MgAgAuY (F-43m)
functional: HSE06 hybrid DFT
remark: without LO-TO splitting
highest-frequency Γ mode without LO–TO splitting: 206 cm^-1

RhSrGe3 (I4mm), at 5 GPa
functional: r2SCAN meta-GGA
remark: without LO-TO splitting
highest-frequency Γ mode without LO–TO splitting: 258 cm^-1